DFT results

aqueous [NiCl3(H2O)3], octahedral, doublet by B3LYP-D4/C-PCM with 12 explicit outer waters (remark: spin-contaminated) → average nickel–chlorine bond length 2.265 Å, mean Ni–O(H2O) bond length 2.085 Å, no. of H-bonds donated to outer H₂O 5, nHB accepted from outer-shell waters 3